Calculated properties

With r2SCAN+rVV10 shifted to the HSE06 gap, we obtain for Na2OsCl6 (space group R-3) a static index of refraction (electronic only) of 1.98, an ion-clamped dielectric constant of 3.94, an optical constant n at 589 nm of 1.99, a birefringence in the long-wavelength limit of 0.064, a 589 nm birefringence of 0.355 and a photon energy hν at the 1 per micron onset of direct absorption of 1.66 eV. Calculations on orthorhombic Ba$_{3}$WP$_{4}$ (barium tungsten phosphide) (space group #61) with r2SCAN+rVV10 shifted to the HSE06 gap yield a static index of refraction (electronic only) of 3.02, an ion-clamped dielectric constant of 9.13, an optical constant n at 589 nm of 3.52, a birefringence in the long-wavelength limit of 0.104, a 589 nm birefringence of 0.514 and a photon energy hν at the 1 per micron onset of direct absorption of 1.52 eV. With r2SCAN+rVV10 shifted to the HSE06 gap, we obtain for triclinic C$_{12}$H$_{14}$Cl$_{2}$N$_{2}$OSZn (space group #2) a static index of refraction (electronic only) of 1.78, an ion-clamped dielectric constant of 3.16, an optical constant n at 589 nm of 1.83, a birefringence in the long-wavelength limit of 0.325, a 589 nm birefringence of 0.385 and an Abbe value of 21. With r2SCAN+rVV10 shifted to the HSE06 gap, we obtain for monoclinic C$_{4}$H$_{10}$N$_{12}$O$_{8}$ (space group #15) a static index of refraction (electronic only) of 1.71, an ion-clamped dielectric constant of 2.94, an optical constant n at 589 nm of 1.76, a birefringence in the long-wavelength limit of 0.148, a 589 nm birefringence of 0.160 and an Abbe value of 23. With r2SCAN+rVV10 shifted to the HSE06 gap, we obtain for triclinic CuP$_{4}$S$_{3}$Br (space group #2) a static index of refraction (electronic only) of 2.43, an ion-clamped dielectric constant of 5.89, an optical constant n at 589 nm of 2.57, a birefringence in the long-wavelength limit of 0.213, a 589 nm birefringence of 0.259 and an Abbe value of 12. With r2SCAN shifted to the HSE06 gap, we obtain for orthorhombic Rb$_{3}$OsH$_{7}$ (rubidium osmium hydride) (space group #42) a static index of refraction (electronic only) of 1.80, an ion-clamped dielectric constant of 3.24, an optical constant n at 589 nm of 1.84, a birefringence in the long-wavelength limit of 0.030, a 589 nm birefringence of 0.040 and an Abbe value of 28. With r2SCAN shifted to the HSE06 gap+SOC, we obtain for orthorhombic Ba-Mg-Bi compound Ba$_{2}$MgBi$_{2}$ (space group #72) a static index of refraction (electronic only) of 3.29, an ion-clamped dielectric constant of 10.9, an optical constant n at 589 nm of 3.51, a birefringence in the long-wavelength limit of 0.168, a 589 nm birefringence of 0.364 and a photon energy hν at the 1 per micron onset of direct absorption of 0.98 eV. Calculations on CaAgMgF6 (space group P42nm) with r2SCAN shifted to the HSE06 gap yield a static index of refraction (electronic only) of 1.55, an ion-clamped dielectric constant of 2.40, an optical constant n at 589 nm of 1.59, a birefringence in the long-wavelength limit of 0.044, a 589 nm birefringence of 0.070 and a photon energy hν at the 1 per micron onset of direct absorption of 2.57 eV. With r2SCAN shifted to the HSE06 gap+SOC, we obtain for Tl3BiI4Br2 (space group C2) a static index of refraction (electronic only) of 2.45, an ion-clamped dielectric constant of 6.00, an optical constant n at 589 nm of 2.97, a birefringence in the long-wavelength limit of 0.082, a 589 nm birefringence of 0.163 and a photon energy hν at the 1 per micron onset of direct absorption of 1.93 eV. With r2SCAN shifted to the HSE06 gap, we obtain for orthorhombic ZnCrTiS$_{4}$ (zinc chromium titanium sulfide) (space group #74) a static index of refraction (electronic only) of 2.89, an ion-clamped dielectric constant of 8.38, an optical constant n at 589 nm of 3.23, a birefringence in the long-wavelength limit of 0.148, a 589 nm birefringence of 0.441 and a photon energy hν at the 1 per micron onset of direct absorption of 1.72 eV. Calculations on tetragonal TiTaVO$_{6}$ (titanium tantalum vanadium oxide) (space group #102) with r2SCAN+U shifted to the HSE06 gap yield a static index of refraction (electronic only) of 2.30, an ion-clamped dielectric constant of 5.27, an optical constant n at 589 nm of 2.40, a birefringence in the long-wavelength limit of 0.108, a 589 nm birefringence of 0.111 and a photon energy hν at the 1 per micron onset of direct absorption of 2.80 eV. With r2SCAN+rVV10 shifted to the HSE06 gap, we obtain for rhombohedral LiSrSeI (space group #166) a static index of refraction (electronic only) of 2.02, an ion-clamped dielectric constant of 4.10, an optical constant n at 589 nm of 2.10, a birefringence in the long-wavelength limit of 0.003, a 589 nm birefringence of 0.002 and an Abbe value of 19.